Computed values

Calculations on AlBe2Cl2F5 (space group C2/m, no. 12) with DFT (r2SCAN) yield an atomic volume of 15.4 Å³ per atom.